First-principles data

1. α-cristobalite SiO2(101) with 4.9 single silanols per nm², band of the bend of CH bonded to two C and Hf (mixed with the C-C stretch of CH bonded to two C and Hf; the highest in wavenumber of 5 such; 2 modes per cell) at the reacting site after the step O-Hf(C5H5)(NMe2)(OH)* + H2O → O-Hf(C5H5)(OH)2* + HNMe2 (earlier: HfCp(NMe2)3 binds at O-H and loses NMe2 as HNMe2, then H2O replaces the grafted group's NMe2 with OH, releasing HNMe2), 1.6 nm² cell: r2SCAN+rVV10 (remark: such values missed their lab check in r2SCAN+rVV10; the product may have lower forms) mean harmonic wavenumber weighted by IR intensity 1463 cm^-1, harmonic wavenumber ν̃ of the deuterated analogue (D instead of H) 1349 cm^-1